{"compound": "HfZrO4", "space_group": "Pc", "system": "Ti on Hf's site, polar orthorhombic phase, Hf and Zr in alternate (001) planes, charge +1, spin 1/2, about C1 symmetry, nucleus: O with 2 Hf at 2.02 to 2.20 Å and 1 Zr at 2.15 Å, 5.08 Å from the atom with the most spin", "method": "DD-PBE0 on HSE06 geometries", "remark": "a lower, rearranged state exists", "Fermi contact hyperfine coupling a_iso of ¹⁷O [MHz]": -2.46, "A_dip(¹⁷O) (A∥ = A_iso + 2A_dip) [MHz]": -2.94, "¹⁷O quadrupole coupling constant [MHz]": 1.70, "local spin population from Voronoi analysis [electrons]": 0.016}
{"compound": "oxygen atom at a regular site near the amorphous Al₂O₃/amorphous InGa₃Zn₂O₈ interface", "system": "2.8 Å into the amorphous InGa3Zn2O8 from interface 2, total charge +1, reaction: O-H → H on another O, sought towards the channel's middle", "method": "r2SCAN + transition-state theory with a kT/h prefactor", "remark": "one path at one site in one model; not checked against measurements", "base-10 logarithm of the zero-point-corrected forward rate in s⁻¹ at 125 °C": 10.0, "base-10 logarithm of the zero-point-corrected forward rate in s⁻¹ at 400 °C": 11.4}
{"compound": "otherwise H-passivated (110) surface of Si", "system": "band of the antisymmetric Si-H stretch of SiH3 bonded to Si (one mode per cell) at the reacting site after the step Si2H6(g) → Si2H5* + H* (at two bonded surface atoms (bare Si and bare Si)), 1.3 nm² per periodic cell", "method": "rev-vdW-DF2", "remark": "not checked against measurements; the product may have lower forms", "out-of-plane IR intensity per cell [km/mol]": 1.8}
{"compound": "interstitial molecular N₂ in low-density amorphous InGaZnO₄ (ρ = 4.75 g/cm³)", "system": "cavity-adjacent position occupied in the 0 charge state by molecular N₂, both N atoms uncoordinated by metal, εF at the CBM, chemical potential taken from N₂ gas", "method": "HSE", "remark": "a learned potential made the glass; not checked against measurements; without dispersion; one site in one model", "formation energy in charge state 0 [eV]": -0.11}
{"compound": "the gas-phase ion-pair formation e⁻ + PtMe(cod) → PtMe⁻ + cod⁺ + e⁻", "system": "cod: 1,5-cyclooctadiene", "method": "r2SCAN-D4//ωB97X-D3(BJ)", "remark": "not checked against measurements", "Eth (thermochemical, 0 K) [eV]": 9.20}
{"compound": "(101) surface of α-cristobalite SiO₂ with Si-CH₃ groups at a coverage of 4.9 nm⁻²", "system": "F atom (in ClF, which has no bond to the surface; bonded to Cl) of reacted ClF3 (split into ClF (with no bond to the surface), CH3F (with CH3 from the slab, with no bond to the surface) and F (on Si)), areal coverage of 0.61 per square nanometer", "method": "r2SCAN on r2SCAN+rVV10 geometries", "remark": "other products may be lower", "ground-state QTAIM charge of F [e]": -0.42}
{"compound": "amorphous In-Zn-O with In:Zn = 1:3", "system": "O atom (bonded to 2 In and 2 Zn; 2.90 Å from the defect) at an O vacancy (charge 0; the missing O was bonded to 1 In and 3 Zn; nearest metals Zn at 1.7 Å, Zn at 1.8 Å, In at 2.0 Å, Zn at 2.4 Å and In at 3.3 Å)", "method": "HSE06 on r2SCAN geometries", "remark": "such values missed their lab check; a learned potential made the glass", "nuclear quadrupole coupling constant C_Q of ¹⁷O [MHz]": 2.64}
{"compound": "cubic yttria", "system": "nitrogen substituting for oxygen (N_{O}), charge 0, spin 1/2, about C1 symmetry, nucleus: O with 4 Y at 2.26 to 2.32 Å, 2.94 Å from the atom with the most spin", "method": "r2SCAN on HSE06 geometries", "¹⁷O quadrupole coupling constant [MHz]": -0.96, "local spin population from Voronoi analysis [electrons]": 0.023}